Calculations on Ge4SSeTe2 (Pm) (Pm ordered phase, 17% dissimilar pairs) with rev-vdW-DF2 yield an a of 4.516 angstrom, a lattice constant b of 3.997 angstrom, a unit-cell parameter c of 11.11 angstrom, a ρ_calc of 5.440 g/cc and a ⟨dNN⟩ of 2.631 angstrom.
Calculations on Sn2GeSiO8 (I-4) with rigid-ion Morse (force field) yield a softest optical mode frequency at q = 0 (negative if unstable) of 44.90 1/cm.